DFT results

Within HSE06 hybrid DFT, Pb at the Al position in Cu2ZnAlSe4 (I-42m) (1 in 4) is found to have a DOS near EF (about ±0.4 eV) of 0.373 states/eV per atom.
Within DFT (PBEsol), Au substituting for Pt (next to 2 Ga, 8 Pt and 2 Ti) in TiPt6Ga (P4/mmm) (1 in 24) is found to have a substitutional energy of 0.65 eV.
Ca2PdIn8 (P4/mmm) was studied in AM05 (remark: doubtful: it includes the strain energy of another functional's geometry), where its E_f equals -0.38 eV per atom.
a (11-20)-oriented Ir2BiO6 surface (P-31m) (10.6 Å film) was studied in HSE06 hybrid DFT (remark: not the ground state; doubtful: it includes the strain energy of another functional's geometry), where its surface energy γ equals 1.14 J m-2.